DFT results

InO3Ta (P4mm, no. 99) | PBE | net magnetic moment μ 0.00 μB per atom
WSF4 (Pca21) | r²SCAN+U+rVV10 | net magnetic moment μ 0.00 μB per atom
I2Pb8Te7 (C2/m, no. 12) | r²SCAN+rVV10 | net magnetic moment μ 0.00 μB per atom
Br4ClCs3Mg (I4/mcm, no. 140) | r2SCAN | net magnetic moment μ 0.00 μB per atom
CoNiSi2U (P4/nmm, no. 129) | r2SCAN | net magnetic moment μ 0.12 μB per atom
LaVOSe2 (C2/m) | r²SCAN+rVV10 | net magnetic moment μ 0.00 μB per atom
BaCrF7V (C2, no. 5) | r2SCAN | net magnetic moment μ 0.00 μB per atom
TlCoF3 (P4/mmm) | r²SCAN+rVV10 | net magnetic moment μ 0.00 μB per atom
AsNaZn (P63/mmc, no. 194) | r2SCAN | net magnetic moment μ 0.00 μB per atom
Br6Cs2InY (Fm-3m, no. 225) | r²SCAN+rVV10 | net magnetic moment μ 0.00 μB per atom
AgF3Pd (R-3c, no. 167) | r2SCAN | net magnetic moment μ 0.00 μB per atom
beta-HNiO2 | r²SCAN+rVV10 | net magnetic moment μ 0.00 μB per atom